the learned potential PET-MAD, at its own relaxed structure and not DFT's predicts that IrMgLi2Si in R3m, no. 160 has a V (MLIP-relaxed) of 14.25 Å3/atom, a formation energy after relaxation with a machine-learned potential only of -0.463 eV atom⁻¹ and a MLIP hull distance at the MLIP-optimized geometry of 9 meV atom⁻¹.